Simulation summary

NbWSe2Te2 (P3m1), -2% biaxial strain in the (0001) plane by PBE+D3(BJ) => strain normal to the (0001) plane 1.010 %